We ran r²SCAN+rVV10 on cubic Nb6MnAl (Pm-3, cubic) and found that its electronic DOS in a window of about ±0.4 eV centered on the Fermi energy is 0.694 states/eV per atom.
When hexagonal La2Pd3Zn6(10-10) (P-62m, hexagonal) (19.8 Å thick film) is calculated with HSE06, the electronic DOS in a window of about ±0.2 eV centered on the Fermi energy is 0.413 states/eV per atom.
When Li substituting for Na in NaAuO2 (P21/m) (1 in 8) is calculated with PBEsol, the computed widest gap in the density of states around EF is 0.983 eV and the computed energy of the lowest unoccupied state relative to the highest occupied state is 0.983 eV.
We ran r2SCAN on orthorhombic MoCo (Pmma, orthorhombic) and found that its electronic DOS in a window of about ±0.4 eV centered on the Fermi energy is 0.932 states/eV per atom.
When P(Se) (next to 1 Hf and 2 Ta) in monoclinic TiHf2TaSe8 (C2/m, monoclinic) (1 in every 24 substituted) is calculated with HSE06+D3(BJ) (remark: doubtful: it includes the strain energy of another functional's geometry), the substitutional energy is 1.03 eV.
When As(Te) (next to 1 Cd, 3 Pb and 2 Sn) in monoclinic Pb2CdSnTe4 (P2/m, monoclinic) (12.5% As substitution) is calculated with r2SCAN, the average nearest-neighbor distance at the 6-coordinate dopant site is 3.005 Å.
When cubic La2NiGa6 (Fm-3m, cubic) is calculated with r²SCAN+rVV10, the V/N is 19.4 Å³/atom.
We ran PBEsol on neutral In(i) in triclinic Sr8In2P (P-1, triclinic) (33-atom supercell) and found that its electronic DOS in a window of about ±0.4 eV centered on the Fermi energy is 0.890 states/eV per atom.
When neutral Vac(O) (site 1 of 8) in monoclinic BaSr3Zr4O12 (Pm, monoclinic) (40-atom supercell) is calculated with HSE06, the computed widest gap in the density of states around EF is 3.793 eV and the computed energy of the lowest unoccupied state relative to the highest occupied state is 1.325 eV.
We ran r2SCAN on hexagonal Sc4GaC2Sb(11-20) (P-6m2, hexagonal) (8.3 Å thick film) and found that its electronic DOS in a window of about ±0.2 eV centered on the Fermi energy is 0.334 states/eV per atom.
We ran PET-OMat-S (machine-learned potential) on YNi4Sb2 (P42/mnm) and found that its elastic tensor component C44 is 50.55 GPa, its νH is 0.347, its isotropic aggregate VP is 4.646 km/s, its polycrystalline transverse sound velocity is 2.250 km/s and its Debye temperature (elastic) is 296.6 K.
We ran TM on BaSrFe4Se8 (P4/m) (remark: not the ground state) and found that its net spin moment is 0.86 μB per atom.
We ran r²SCAN+D3(BJ) on Mo(Ge) in rutile germanium dioxide (1 in every 8 substituted) and found that its net spin magnetic moment per cell is 2 μB and its largest on-site spin moment is 1.201 μB.
We ran WC on Sb substituting for Cu in 2H-CuAlO2 (P63/mmc) (1 in 8) (remark: doubtful) and found that its net spin magnetic moment per cell is 0.000 μB.
When neutral N(i) in monoclinic WGeAs (C2/m, monoclinic) (36-atom supercell, elemental reference states) is calculated with PBEsol, the formation energy E_f is 1.33 eV.
We ran r²SCAN+rVV10 on neutral Vac(Ni) (site 1 of 5) in tetragonal TaNi14Ga (P4/mmm, tetragonal) (32-atom supercell) and found that its electronic DOS in a window of about ±0.4 eV centered on the Fermi energy is 0.891 states/eV per atom, its spin polarisation near the Fermi level is -63.95 %, its net spin magnetic moment per cell is 12.49 μB and its largest on-site spin moment is 0.986 μB.
We ran evGW0@r²SCAN on monoclinic Cd8S6TeSe (Pm, monoclinic) and found that its computed energy gap is 1.19 eV.
When tetragonal AgCuSn (I4/mmm, tetragonal) is calculated with PBEsol, the cell parameter a is 4.122 Å, the lattice parameter c is 12.59 Å, the ρ_calc is 9.006 g/cc, the mean nearest-neighbour (NN) spacing is 2.693 Å and the minimum atomic pair distance r_min is 2.655 Å.
We ran B3LYP on neutral Vac(In) (site 4 of 6) in monoclinic In6AlAs2Sb5 (Cm, monoclinic) (42-atom supercell) (remark: doubtful) and found that its net spin magnetic moment per cell is 0.500 μB and its largest on-site spin moment is 0.401 μB.
We ran HSE06 on Mo(Sc) in AlB2-type scandium diboride (P6/mmm, hexagonal) (1 in every 18 substituted) and found that its electronic DOS in a window of about ±0.4 eV centered on the Fermi energy is 0.202 states/eV per atom.
We ran HSE06 on orthorhombic ZrAsS(100) (Immm, orthorhombic) (3.6 Å thick film) and found that its valence band maximum below the vacuum level is 4.10 eV.
When V2Pt3Zn (P4/mmm) is calculated with PBEsol, the ΔHf is -0.59 eV/atom.
We ran PET-OMat-S (machine-learned potential) on neutral Vac(P) (site 2 of 6) in trigonal In4GaAlP6 (P3m1, trigonal) (48-atom supercell, elemental reference states) and found that its formation energy E_f is 1.98 eV.
We ran r2SCAN on tetragonal Sc2FePt(110) (P4/mmm, tetragonal) (4.5 Å thick film) and found that its electronic DOS in a window of about ±0.2 eV centered on the Fermi energy is 0.792 states/eV per atom.
We ran LDA on neutral P(As) (site 1 of 4) in orthorhombic Ga7P3As4 (Imm2, orthorhombic) (28-atom supercell, elemental reference states) (remark: doubtful: it includes the strain energy of another functional's geometry) and found that its formation energy E_f is -0.12 eV.
We ran AM05 on a (11-20) slab of rhombohedral Rb2O (rubidium oxide) (R-3m, rhombohedral) (8.3 Å thick film) and found that its valence band maximum below the vacuum level is 1.21 eV.
We ran PBEsol on orthorhombic Na2PtSe2(100) (Cmc21, orthorhombic) (3.7 Å thick film) and found that its electron affinity χ is 3.02 eV.
We ran HSE06 on orthorhombic SrZrSb2O8 (Cmmm, orthorhombic) and found that its bulk modulus B is 172 GPa.
We ran PBEsol on Ni(Al) in orthorhombic Al2O3 (alumina) (Pbcn, orthorhombic) (1 in every 16 substituted) and found that its substitutional energy is 6.03 eV.
We ran r2SCAN on P(O) (site 2 of 3) in Sr2MnGe2O7 melilite (1 in every 28 substituted) and found that its substitutional energy is 4.70 eV.
When neutral Vac(Al) in orthorhombic SrAl2Te4 (Cccm, orthorhombic) (28-atom supercell) is calculated with r2SCAN (remark: doubtful), the computed widest gap in the density of states around EF is 0.335 eV.
We ran HSE06 on neutral Ni(i) in triclinic Y3NiAl3 (P-1, triclinic) (28-atom supercell, elemental reference states) (remark: doubtful: it includes the strain energy of another functional's geometry) and found that its formation energy E_f is 0.10 eV.